Calculated properties

According to r²SCAN on r²SCAN+rVV10 geometries, a C atom (in a molecule with no bond to the surface; bonded to 3 H and O) of intact adsorbed SiMe3(OMe) on amorphous SiO2 with 4.1 OH per nm² (coverage 0.69 per nm²) (remark: one small patch, and a learned potential made the glass; the surface is metastable, as it has a lower form) has a Bader charge of C (ground state) of 0.55 e, a Bader charge of C (with the core hole, counting its charge) of -0.58 e and an adsorbate's gain of Bader electrons with the core hole (which overstates the charge transfer) of 0.07.

According to r²SCAN on r²SCAN+rVV10 geometries, a C atom (in C2H6ClSi; bonded to 3 H and Si, and to Ru of the surface) of reacted SiMe2Cl2 (split into C2H6ClSi (on Ru) and Cl (on Ru)) on pristine ruthenium (0001) substrate (coverage 0.99 × 10¹⁴ cm⁻²) (remark: other products may be lower) has a Bader charge of C (ground state) of -0.79 e, a Bader charge of C (with the core hole, counting its charge) of -1.40 e and an adsorbate's gain of Bader electrons with the core hole (which overstates the charge transfer) of 0.65.

According to r²SCAN on r²SCAN+rVV10 geometries, a C atom (in C5H3F6O2; bonded to 3 F and C; one of 2 alike) of reacted hexafluoroacetylacetone (enol) (turned into C5H3F6O2 (with H from the slab, on Si)) on H-terminated Si(111) (one H per top-layer Si atom) (coverage 0.87 × 10¹⁴ cm⁻²) (remark: other products may be lower; less sure, as electrons probably drifted into a level that the hole pulls down) has a Bader charge of C (with the core hole, counting its charge) of 0.85 e and an adsorbate's gain of Bader electrons with the core hole (which overstates the charge transfer) of 0.08.

According to r²SCAN on r²SCAN+rVV10 geometries, a C atom (bonded to 3 H and C; one of 2 alike) of intact adsorbed iPrOH on half-monolayer (2×1) phase of O in triply coordinated sites on Mo(110) (coverage 0.89 × 10¹⁴ cm⁻²) (remark: the hole is probably overscreened in this small cell) has a Bader charge of C (with the core hole, counting its charge) of -1.13 e and an adsorbate's gain of Bader electrons with the core hole (which overstates the charge transfer) of 0.24.

At the r²SCAN on r²SCAN+rVV10 geometries level, a C atom (in a molecule with no bond to the surface; bonded to H and 2 C; one of 5 alike) of intact adsorbed PhSH on amorphous Al2O3 with a surface OH density of 7.2 nm⁻² (coverage 0.90 × 10¹⁴ cm⁻²) (remark: one small patch, and a learned potential made the glass; the surface is metastable, as it has a lower form) shows a Bader charge of C (ground state) of -0.04 e, a Bader charge of C (with the core hole, counting its charge) of -1.23 e, an adsorbate's gain of Bader electrons with the core hole (which overstates the charge transfer) of 0.08 and a range of the initial-state C 1s shifts over the like atoms (highest less lowest) of 0.25 eV.